DFT results

[transition-state theory on r²SCAN+rVV10 (no better than guessing on published processes)] bare Cu(111) versus amorphous Si3N4 with 4.3 NH2 and 4.3 NH per nm², initial uptake of tetrakis(tert-butoxo)hafnium after the inhibitor pyridine (100 Pa; a layer with a one-molecule gap in each cell wherever it stays), precursor at 10 Pa (remark: this method missed its lab check on sticking probabilities; first steps on ideal surfaces, not a film's selectivity; one patch of a glass that a learned potential made; the slab has a lower form; this approach missed its lab check on selectivity; uptake on Cu(111) is rough): log10 of the ratio of the uptake rate on Cu(111) to that on Si₃N₄ at 150 °C = -17.1, log10 of the ratio of the uptake rate on Cu(111) to that on Si₃N₄ at 250 °C = -14.3